Computed values

Task: estimate the HSE06 with spin–orbit coupling result for holes in pyrochlore Y2Ti2O7 [Fd-3m].
Answer: Seebeck coefficient at 900 K (doping 1e+18 per cm³) 808 μV/K, Seebeck coefficient at 900 K (doping 1e+19 per cm³) 609 μV/K, Seebeck coefficient at 900 K (doping 1e+20 per cm³) 411 μV/K and Seebeck coefficient at 900 K (doping 1e+21 per cm³) 212 μV/K

Q: What does r²SCAN with spin–orbit coupling give for CB electrons in Ca2Ga2SiO8H2 [I-42m]?
A: The Seebeck coefficient at 900 K (doping 1e+18 per cm³) is -538 μV/K, the Seebeck coefficient at 900 K (doping 1e+19 per cm³) is -342 μV/K and the Seebeck coefficient at 900 K (doping 1e+20 per cm³) is -159 μV/K.

Task: estimate the HSE06 with spin–orbit coupling result for electrons in Sr6Cu(CN2)2N3 [P21/c].
Answer: Seebeck coefficient at 900 K (doping 1e+18 per cm³) -680 μV/K, Seebeck coefficient at 900 K (doping 1e+19 per cm³) -482 μV/K, Seebeck coefficient at 900 K (doping 1e+20 per cm³) -288 μV/K and Seebeck coefficient at 900 K (doping 1e+21 per cm³) -117 μV/K

Q: What does r²SCAN with spin–orbit coupling give for CB electrons in Bi2CaO5 [Cmcm] (remark: The undoped crystal's own electrons and holes change the coefficient by 10 μV/K or more up to 10²¹ per cm³ at 300 K, up to 10²¹ at 600 K and up to 10²¹ at 900 K, and the second set's often at heavier doping and lower temperature too. Those values hang on the overlap, and on giving electrons and holes the same relaxation time. r2SCAN can close a real gap. HSE06 gives these bands no gap)?
A: The Seebeck coefficient at 900 K (doping 1e+18 per cm³) is -6 μV/K, the Seebeck coefficient at 900 K (doping 1e+19 per cm³) is -6 μV/K, the Seebeck coefficient at 900 K (doping 1e+20 per cm³) is -6 μV/K and the Seebeck coefficient at 900 K (doping 1e+21 per cm³) is -2 μV/K.

Q: What does r²SCAN with spin–orbit coupling give for electrons in CsAgCl3 [I4/mmm] (remark: The undoped crystal's own electrons and holes change the coefficient by 10 μV/K or more up to 10²¹ per cm³ at 300 K, up to 10²¹ at 600 K and up to 10²¹ at 900 K, and the second set's often at heavier doping and lower temperature too. Those values hang on the overlap, and on giving electrons and holes the same relaxation time. r2SCAN can close a real gap. HSE06 gives these bands no gap)?
A: The Seebeck coefficient at 900 K (doping 1e+18 per cm³) is -14 μV/K, the Seebeck coefficient at 900 K (doping 1e+19 per cm³) is -14 μV/K, the Seebeck coefficient at 900 K (doping 1e+20 per cm³) is -15 μV/K and the Seebeck coefficient at 900 K (doping 1e+21 per cm³) is -14 μV/K.

Task: estimate the r²SCAN with spin–orbit coupling result for positive charge carriers (holes) in ScH6P3O12 [R3c] (remark: The holes are so heavy that they may hop rather than move in bands, which the calculation assumes).
Answer: Seebeck coefficient at 900 K (doping 1e+18 per cm³) 810 μV/K, Seebeck coefficient at 900 K (doping 1e+19 per cm³) 612 μV/K, Seebeck coefficient at 900 K (doping 1e+20 per cm³) 414 μV/K and Seebeck coefficient at 900 K (doping 1e+21 per cm³) 216 μV/K

Task: estimate the HSE06 with spin–orbit coupling result for positive charge carriers (holes) in In2CaBa2O6 [I4/mmm].
Answer: Seebeck coefficient at 900 K (doping 1e+18 per cm³) 670 μV/K, Seebeck coefficient at 900 K (doping 1e+19 per cm³) 472 μV/K, Seebeck coefficient at 900 K (doping 1e+20 per cm³) 277 μV/K and Seebeck coefficient at 900 K (doping 1e+21 per cm³) 106 μV/K

Task: estimate the r²SCAN with spin–orbit coupling result for CB electrons in MgCa4S5 [Immm].
Answer: Seebeck coefficient at 900 K (doping 1e+18 per cm³) -650 μV/K, Seebeck coefficient at 900 K (doping 1e+19 per cm³) -452 μV/K, Seebeck coefficient at 900 K (doping 1e+20 per cm³) -259 μV/K and Seebeck coefficient at 900 K (doping 1e+21 per cm³) -94 μV/K